crystal, symmetry, system, method, result
rhombohedral ordered YSb0.5As0.5, "R-3m, #166", compare: mixture, LDA against the same mixture, LDA energy relative to the mixture of competing phases 16 meV per atom
hexagonal AuTlSe, "P6_3/mmc, #194", -, r²SCAN+rVV10, bulk modulus K 49 GPa
orthorhombic TiCl2F, "Immm, #71", -, r²SCAN+U, magnetic moment per atom 0.00 μB/atom
ZnBe2MoN4, I-4, -, HSE, calculated minimum direct energy gap 3.29 eV
orthorhombic AlAsO4, "C222_1, #20", -, AFQMC on cohesion (with the RPA's size correction), cohesive energy from auxiliary-field quantum Monte Carlo 5.16 eV atom⁻¹; correlation fraction of the cohesive energy (E_coh^corr/E_coh) 39 %
orthorhombic ordered Ta1.5Nb0.5Te, "Pmma, #51", -, r²SCAN+rVV10, V/N 21.5 A^3/atom
rhombohedral Pb15Mn2Se3, "R-3m, #166", -, r²SCAN+rVV10, crystal density 10.23 g/cc; energy relative to competing phases 60 meV per atom; cohesive energy of the solid 3.27 eV atom⁻¹; D(EF) 0.43 per eV per atom
orthorhombic Co5Y2B4, "Fmmm, #69", -, r²SCAN, calculated energy gap 0.00 eV
CsCa2Br5, I4/mcm, -, r²SCAN+rVV10, crystal density 4.04 g/cc; energy relative to competing phases 34 meV per atom; cohesive energy of the solid 3.81 eV atom⁻¹
CoNiSi, P-62m, -, GGA-PBE, formation enthalpy -0.45 eV atom⁻¹
CsCoFeO4, R3, -, r²SCAN+U, calculated minimum direct energy gap 1.83 eV
monoclinic PbBa2TeO6, "C2/m, #12", -, HSE, calculated minimum direct energy gap 4.09 eV; crystal density 7.23 g/cc; energy relative to competing phases -13 meV per atom
monoclinic AgI, "Cm, #8", -, r²SCAN with spin-orbit coupling, VB-edge spin splitting Δv from r2SCAN 0.000 meV; Rashba parameter at the VBM (r2SCAN) 0.03 eV Å; r2SCAN spin splitting at the conduction band minimum 0.000 meV; Rashba parameter at the conduction band minimum (r2SCAN) 0.14 eV Å; r²SCAN single-axis weight of the spin polarisation at the bottom of the conduction band 56 %
hexagonal CdAg2, "P-62m, #189", no spin, r²SCAN, formation enthalpy -0.03 eV atom⁻¹
Mg2SF2, P-3m1, -, GGA-PBE, magnetic moment per atom 0.00 μB/atom
LiNbN2, R-3m, -, r²SCAN+rVV10, formation enthalpy -1.05 eV atom⁻¹